DFT results

| Crystal | Space group | Functional | μ0M [T] |
|---|---|---|---|
| Cs2CuMnS4 | Fddd | r2SCAN+rVV10 | 0.10 |